Simulation summary

Formula	Space group	Functional	Result	lab value
orthorhombic AlGaPtSc	Cmc21	r2SCAN meta-GGA	shortest Pt–Al bond length 2.53 Å; shortest Pt–Ga bond length 2.55 Å; shortest Sc–Pt bond length 2.77 Å	-
rhombohedral SnBe2K2F8	R-3m	r2SCAN meta-GGA	electron effective mass for density of states calculations 3.1 m0; effective DOS Nc (T = 300 K) 1.3e+20 cm^-3; energy difference between the first and second conduction bands 0.81 eV; effective mass of holes 4.9 m0; density of states effective mass of holes 14 m0; NV (300 K) 1.3e+21 cm^-3	-
triclinic C10H11NO2S	P-1	r²SCAN+rVV10 shifted to the HSE06 gap	RI (long-wavelength limit) 1.87; high-frequency dielectric constant 3.48; n at 589 nm 1.96; optical anisotropy Δn in the long-wavelength limit 0.626; 589 nm birefringence 0.804; threshold energy for direct absorption of 1 per micrometer 3.54 eV	-
monoclinic Fe3MnTe4	Cm	r2SCAN meta-GGA	formation energy relative to the convex hull 107 meV/atom; energy of cohesion 3.43 eV atom⁻¹; ρ_calc 5.62 g/cm³; formation energy per atom including spin-orbit coupling -0.137 eV atom⁻¹	-
orthorhombic C9H6O	P212121	r²SCAN+rVV10	effective electron mass in the c direction 1.5 m0; electron m* (∥ a) 3.7 m0	-
monoclinic Au3Pd2Ti2	C2/m	r2SCAN meta-GGA	unscreened plasma frequency 2.48 eV; rms electron group velocity at EF 2.60 ×10⁵ m/s; λ × ρ0 23.2 ×10⁻¹⁶ Ω m²; lowest plasma frequency ωp 1.88 eV; maximum plasma energy ħω_p 3.22 eV; figure of merit ρλ along the optimal transport axis 14.3 ×10⁻¹⁶ Ω m²	-
type III GdKP4O12	-	r2SCAN meta-GGA	mean net atomic charge of K from Bader analysis 0.89 e; mean net atomic charge of Gd from Bader analysis 2.37 e; mean net atomic charge of P from Bader analysis 3.88 e; mean net atomic charge of O from Bader analysis -1.57 e	-
tetragonal BiRh4Mg5	P4/mmm	r2SCAN meta-GGA	4d orbital population per Rh atom (occupied states) 8.9; centroid of the occupied Rh 4d PDOS (EF = 0) -1.82 eV; 6s orbital population per Bi atom (occupied states) 1.9; centroid of the occupied Bi 6s PDOS (EF = 0) -11.08 eV; 6p orbital population per Bi atom (occupied states) 3.7; centroid of the occupied Bi 6p PDOS (EF = 0) -3.32 eV	-
tetragonal Ag3Mg2	I4/mmm	r2SCAN meta-GGA	bulk modulus 76 GPa	-
MnAl4	Cm	r2SCAN meta-GGA	ΔEf -0.16 eV atom⁻¹	MnAl4 (phase not stated): formation enthalpy = -20.6 kcal/mol (298 K)
hexagonal IrFe3Ta2	P63/mmc	r2SCAN meta-GGA	ρ × λ (worst axis) 19.2 ×10⁻¹⁶ Ω m²	-
monoclinic lithium manganese silicate	Pc	r²SCAN+U	average on-site plus induced spin moment μs per Mn 5 Bohr magnetons	-